Calculated properties

crystal & symmetry & case & functional & calculated energy gap [eV] \\
\hline
Sc₂ZrNiAu₂Al₃ & - & (010)-oriented film, ~12 Å thick ({10-10} of the parent hexagonal lattice), outermost Au replaced by Ag & HSE12s & 0.0 \\
monoclinic Ta₄SeS₇ & Pm & - & r2SCAN+D3(BJ) & 0.0 \\
Li2SrSe2 & P-3m1 & - & HSE06 & 3.8 \\
monoclinic Y₂LuScO₆ & P2₁/c & (010) surface, 8.2 Å slab & HISS & 5.4 \\